Computed values

Q: What does r²SCAN+rVV10 give for Ni2O4H3 (Cm, No. 8)?
A: The mean atomic volume is 7.6 A^3/atom.

Task: estimate the DFT-r2SCAN result for Ru7B3 (P63mc).
Answer: shear modulus 114 GPa and E-modulus 304 GPa

Q: What does DFT-r2SCAN give for Au3K2CsSb2 (R-3m, No. 166) (species: O2, start: crystal)?
A: The energy liberated on incorporation of O2 is 5.18 eV per molecule and the gravimetric O2 uptake in the first step is 2.9 %.

Q: What does r²SCAN+U give for NpNiBi2AcO9 (P21, No. 4)?
A: The max. atomic moment is 1.64 μB, the magnetization is 0.00 T and the magnetic energy difference ΔE = E_other − EFM (lowest-energy other order) is -3 meV per magnetic atom.